## SiO<sub>2</sub> in I4<sub>1</sub>/amd, No. 141, at 1.5 GPa
rSCAN results
remark: doubtful: it includes the strain energy of another functional's geometry
H − H(Fd-3m): 92.52 meV atom⁻¹